Compound; Symmetry; Case; Theory; Electron effective mass [mₑ]
Mg4Cd4S5Se3; R3m; on the lattice of Mg4Zn4S5Se3; GGA-PBEsol; 0.20
Y3AlSi6N8O6; Cm; -; GGA-PBEsol; 0.51
K2GaBO4; F-43m; -; r2SCAN+SOC; 0.44
GaAl2Sb3; Imm2; -; r²SCAN; 0.17